Simulation summary

According to r2SCAN, the (010) surface of Lu15AlO16Se8 (space group Cm) has a surface energy γ of 0.99 J/m2.
At the r2SCAN level, the cubic TlPaO₃(210) surface (space group Pm-3m, No. 221) shows a surface energy γ of 0.94 J/m2.
According to r2SCAN, the (110) surface of Ca(OH)2 (space group P21/c) has a surface energy γ of 0.45 J/m2. When Ca(OH)2 (P-3m1) is measured, the mean surface energy is 1.18 J/m² (296 K, total surface energy, heat of solution).
According to r2SCAN, the (10-10) surface of ErBi3O6 (space group R-3) (remark: perhaps lowered by a distortion) has a surface energy γ of 0.38 J/m2.
At the LDA level, the zincblende GaSb(110) surface shows a surface energy γ of 0.65 J/m2.
At the r2SCAN level, the cubic HgGa₂O₄(100) surface (space group Fd-3m, No. 227) shows a surface energy γ of 0.83 J/m2.
At the r2SCAN+rVV10 level, the monoclinic Pb₂TeO₅(310) surface (space group C2/c, No. 15) (remark: perhaps lowered by a distortion) shows a surface energy γ of 0.68 J/m2.
According to r2SCAN, the monoclinic Cd₂Sn₂As₃P(20-1) surface (space group C2, No. 5) has a surface energy γ of 0.61 J/m2.